Computed values

compound & space group & system & theory & calculated electronic band gap [eV] \\
\hline
TaRuCoAl9 & R3, No. 146 & - & PBEsol+DMFT & 0.00 \\
Rh4Ni3PtGe4 & P-43m, No. 215 & pressure: 3 GPa & AM05 & 0.00 \\
W3S2 & I4/mmm, No. 139 & - & HSE & 0.00 \\
CaYSe2 & R-3m, No. 166 & - & LDA & 0.00 \\